{"compound": "K₂ZnZrSe₃S", "space_group": "Cm, #8", "method": "r2SCAN", "electronic permittivity by r2SCAN": 6.01}
{"compound": "Ba₂(SO₄)₂·H₂O", "space_group": "P3₁, #144", "method": "r2SCAN", "electronic permittivity by r2SCAN": 2.50}
{"compound": "SiO₂", "space_group": "I4̄2d, #122", "method": "r2SCAN", "electronic permittivity by r2SCAN": 2.15, "lab value": "SiO2 (amorphous): electronic permittivity 2.13"}
{"compound": "Cs₄PdTe₂Cl₂", "space_group": "Cmmm, #65", "method": "r2SCAN", "electronic permittivity by r2SCAN": 5.01}
{"compound": "NaBiTi₂O₆", "space_group": "I4mm, #107", "method": "r2SCAN", "electronic permittivity by r2SCAN": 4.99}
{"compound": "Os₄ZnAl₆Si", "space_group": "P2₁, #4", "method": "r2SCAN", "electronic permittivity by r2SCAN": 18.78}
{"compound": "Sr3Ag2S4", "space_group": "R-3m", "method": "r2SCAN", "electronic permittivity by r2SCAN": 5.15}
{"compound": "MgPdTeO₆", "space_group": "P312, #149", "method": "r2SCAN", "electronic permittivity by r2SCAN": 5.07}
{"compound": "Li₃Mg₂Be₂Al₃S₁₀", "space_group": "P2₁, #4", "method": "r2SCAN", "electronic permittivity by r2SCAN": 4.14}
{"compound": "LiSr₃Ca₂YMg₁₁N₁₂", "space_group": "Cm, #8", "method": "r2SCAN", "electronic permittivity by r2SCAN": 5.41}
{"compound": "Al₂BiSb", "space_group": "I4̄2d, #122", "method": "r2SCAN", "electronic permittivity by r2SCAN": 12.01}
{"compound": "ordered Ba₀.₅Ca₀.₅H₂", "space_group": "P1̄, #2", "method": "r2SCAN", "electronic permittivity by r2SCAN": 4.09}
{"compound": "Ba₆Sr₂₀MgO₂₆", "space_group": "I4mm, #107", "method": "r2SCAN", "electronic permittivity by r2SCAN": 3.95}
{"compound": "GaAsO₄", "space_group": "P4̄2₁m, #113", "method": "r2SCAN", "electronic permittivity by r2SCAN": 4.30}
{"compound": "Be₂SiC₂", "space_group": "P4₂/nmc, #137", "method": "r2SCAN", "electronic permittivity by r2SCAN": 6.89}
{"compound": "SbAs₃Se₆", "space_group": "P2₁/m, #11", "method": "r2SCAN", "electronic permittivity by r2SCAN": 15.58}
{"compound": "SbAsSeS₂", "space_group": "Pnma, #62", "method": "r2SCAN", "electronic permittivity by r2SCAN": 11.37}
{"compound": "Li₁₂Cu₁₀Te₁₁", "space_group": "C2, #5", "method": "r2SCAN", "electronic permittivity by r2SCAN": 8.98}
{"compound": "NaLaTi2O6", "space_group": "C2/m", "method": "r2SCAN", "electronic permittivity by r2SCAN": 5.67}
{"compound": "In₂O₃", "space_group": "R3̄m, #166", "method": "r2SCAN", "electronic permittivity by r2SCAN": 4.46, "lab value": "In2O3 (bixbyite, Ia-3): electronic permittivity 4.6"}
{"compound": "arsenopyrite-type RuSbS", "method": "r2SCAN", "electronic permittivity by r2SCAN": 18.11}
{"compound": "TlGaO₂", "space_group": "R32, #155", "method": "r2SCAN", "electronic permittivity by r2SCAN": 5.20}
{"compound": "GaTe", "space_group": "R3m, #160", "method": "r2SCAN", "electronic permittivity by r2SCAN": 8.56, "lab value": "GaTe (C2/m): electronic permittivity 6.2"}
{"compound": "YHf2ZrN5", "space_group": "Cmcm", "method": "r2SCAN", "electronic permittivity by r2SCAN": 9.41}
{"compound": "Sn₄B₂O₁₁", "space_group": "P2/c, #13", "method": "r2SCAN", "electronic permittivity by r2SCAN": 3.65}
{"compound": "Cu2Al2SeS3", "space_group": "C2", "method": "r2SCAN", "electronic permittivity by r2SCAN": 6.23}
{"compound": "LiSr₂BiSe", "space_group": "P6₃/mmc, #194", "method": "r2SCAN", "electronic permittivity by r2SCAN": 6.98}
{"compound": "CuSbS₃", "space_group": "R3̄, #148", "method": "r2SCAN", "electronic permittivity by r2SCAN": 11.86}
{"compound": "Ba₂Sn₃O₈", "space_group": "C2/m, #12", "method": "r2SCAN", "electronic permittivity by r2SCAN": 3.53}
{"compound": "defect chalcopyrite ZnIn₂Te₄", "method": "r2SCAN", "electronic permittivity by r2SCAN": 8.73}
{"compound": "Cs₄ZnSe₃", "space_group": "P2₁/m, #11", "method": "r2SCAN", "electronic permittivity by r2SCAN": 3.64}
{"compound": "NaScZr2S6", "space_group": "P-31m", "method": "r2SCAN", "electronic permittivity by r2SCAN": 6.21}